crystal; symmetry; system; theory; result
CdCu5O6; P3m1; on the lattice of MgCu5O6; DFT-PBE; "average distance from each atom to its closest neighbor 1.943 Å; mean distance d_avg of the 4 nearest atoms from the Cd site 2.156 Å"
ZrTi3O8; C222, no. 21; (010)-plane biaxial strain: +2.4%, cell clamped out of plane; DFT-PBE; "average distance from each atom to its closest neighbor 1.998 Å; min. O–1NN distance 1.967 Å; d_max from O to its first coordination shell 2.124 Å"
TiSeTe; -; 2D sheet; DFT-PBEsol; "average distance from each atom to its closest neighbor 2.613 Å; geometric thickness (center to center of the outermost atoms) 3.382 Å; a-axis lattice constant 3.543 Å; mean distance d_avg of the 6 nearest atoms from the Ti site 2.659 Å"
TaMoS4; -; sheet; DFT-PBE; "average distance from each atom to its closest neighbor 2.436 Å; geometric thickness (center to center of the outermost atoms) 3.123 Å; a-axis lattice constant 3.276 Å; lattice constant b 5.679 Å; mean distance d_avg of the 3 nearest atoms from the S site 2.447 Å"
Cd6S5Te; P3m1, no. 156; (0001)-plane biaxial strain: -2.25%, cell clamped out of plane; DFT-PBEsol; "average distance from each atom to its closest neighbor 2.511 Å; min. Cd–1NN distance 2.464 Å; d_max from Cd to its first coordination shell 2.767 Å"
SnO; -; 2D sheet, uniaxially strained by +0.5% along a shortest lattice vector; DFT-r2SCAN; "average distance from each atom to its closest neighbor 2.223 Å; geometric thickness (center to center of the outermost atoms) 2.354 Å; min. Sn–1NN distance 2.223 Å; d_max from Sn to its first coordination shell 2.228 Å; in-plane transverse strain -0.453 %"
Hf2Ta3V2C7; R3m, no. 160; (0001)-plane biaxial strain: +2.4%, cell clamped out of plane; DFT-PBEsol; "average distance from each atom to its closest neighbor 2.217 Å; min. Hf–1NN distance 2.264 Å; d_max from Hf to its first coordination shell 2.329 Å"
sulphotsumoite (Bi3Te2S); -; (0001)-plane biaxial strain: -2.4%, cell clamped out of plane; PBE+D3(BJ); "average distance from each atom to its closest neighbor 2.963 Å; min. Bi–1NN distance 2.751 Å; d_max from Bi to its first coordination shell 3.179 Å"
Zr4PtZn; C2/m, no. 12; (001)-plane biaxial strain: +2%, cell clamped out of plane; DFT-PBEsol; "average distance from each atom to its closest neighbor 2.907 Å; min. Zn–1NN distance 2.909 Å; d_max from Zn to its first coordination shell 2.930 Å"
YGa3N4; Pmmm; on the lattice of YIn3N4; DFT-PBEsol; "average distance from each atom to its closest neighbor 2.288 Å; mean distance d_avg of the 6 nearest atoms from the Ga site 2.331 Å"
SrCo2As2; I4/mmm, no. 139; applied [001]–[110] shear of +4.5%; DFT-PBEsol; "average distance from each atom to its closest neighbor 2.464 Å; min. Co–1NN distance 2.298 Å; d_max from Co to its first coordination shell 2.312 Å"
InGaTe2; -; 2D sheet; DFT-PBE; "average distance from each atom to its closest neighbor 2.717 Å; geometric thickness (center to center of the outermost atoms) 5.324 Å; a-axis lattice constant 4.239 Å; mean distance d_avg of the 3 nearest atoms from the Te site 2.792 Å"
Pb3ZnTe4; Cmmm, no. 65; at the lattice parameters of Cd3ZnTe4; DFT-r2SCAN; "average distance from each atom to its closest neighbor 2.927 Å; mean distance d_avg of the 6 nearest atoms from the Pb site 3.083 Å"
SnGeBi4Te8; -; 2D sheet, biaxial in-plane strain ε = +2.4%; DFT-r2SCAN; "average distance from each atom to its closest neighbor 3.073 Å; geometric thickness (center to center of the outermost atoms) 10.90 Å; min. Ge–1NN distance 3.062 Å; d_max from Ge to its first coordination shell 3.070 Å"
GaAl4P5; Cm, no. 8; (001)-plane biaxial strain: +2%, cell clamped out of plane; DFT-PBEsol; "average distance from each atom to its closest neighbor 2.389 Å; min. Al–1NN distance 2.389 Å; d_max from Al to its first coordination shell 2.407 Å"
Ga2AlAs2Sb; Cm, no. 8; applied [001]–[010] shear of +1.5%; DFT-PBE; "average distance from each atom to its closest neighbor 2.522 Å; min. Al–1NN distance 2.481 Å; d_max from Al to its first coordination shell 2.683 Å"